Cd₄SSe₂Te [P4̄m2], +1% uniaxial strain along [001]
functional: DFT (PBEsol)
calculated smallest direct gap: 0.392 eV

Al₇Sb₅As₂ [R3m], -2% biaxial strain in the (0001) plane
functional: TPSSh
calculated smallest direct gap: 1.351 eV

Ga₆P₂AsSb₃ [P3m1]
functional: r2SCAN0
remark: doubtful
calculated smallest direct gap: 0.575 eV

Al5PAs3Sb [Imm2]
functional: hybrid DFT (HSE06)
calculated smallest direct gap: 1.784 eV

Pb₃STeSe [C2/m], +1.2% biaxial strain in the (100) plane
functional: r2SCANh
calculated smallest direct gap: 1.110 eV
ΔE vs. the undeformed cell: 1.703 meV/atom
direction-averaged in-plane stress σ_ip (positive for tension): 0.749 GPa

NaAlSiO4 [I-4], on the lattice of AgAlSiO4
functional: hybrid DFT (HSE06)
calculated smallest direct gap: 6.627 eV

ordered Sc₀.₇₅In₀.₂₅N [C2/c], +1.5% biaxial strain in the (001) plane
functional: DFT (r2SCAN)
calculated smallest direct gap: 1.435 eV

Ni₂TiZrSi₂ [P4̄m2]
functional: DD-RSH-CAM
calculated smallest direct gap: 0.595 eV